Calculated properties

With r2SCAN+rVV10, we obtain for the etch step (*O)SiF3 + CF3(g) → *O• + SiF3(CF3)(g) (CF3• breaking the last Si-O back bond, from the Si side; once the site has reacted with 2 HF) on α-cristobalite SiO$_2$(101) surface with a coverage of 4.9 F/nm² (in-plane cell area of 1.63 nm²) a slab HOMO energy vs. vacuum after reaction, with any gas-phase product removed of -9.05 eV, a lowest unoccupied energy level of the slab relative to vacuum after the reaction step and removal of any gaseous product of -7.38 eV and an outward surface dipole change per cell from before to after the step, with any gas-phase product removed of -0.02 e Å.